Compound	Functional	Remark	Schottky barrier height for electrons [eV]	Schottky barrier height for holes [eV]
hexagonal ScB2(0001) on cubic InP(111)B	r2SCAN+rVV10 with HSE06 band edges	this method failed a lab check: a barrier's change between two metals on one substrate	0.380	1.00